Calculated properties

When the recoil ejection of Ge from the surface of H-passivated Ge(111) (one H per top-layer Ge) (kick along the outward normal to the Ge atom, which has 4 Ge-Ge bonds to the surface and lies 2.34 Å below the highest atom, 1.25 nm² cell at 0 K, one trajectory after a recoil of 11.12 eV) is calculated with r²SCAN molecular dynamics, the maximum restoring force F_max on Ge is 3.01 eV/Å, the outward normal displacement of Ge at peak force is 3.01 Å, the zenith angle of the direction of travel as the ejected Ge clears the surface is 8 degrees, the tangential kinetic energy of the germanium atom as it breaks free of the surface is 0.01 eV, the kinetic energy of the substrate when Ge clears the surface is 0.60 eV and the maximum atomic displacement in the slab as the Ge atom clears the surface is 1.47 Å.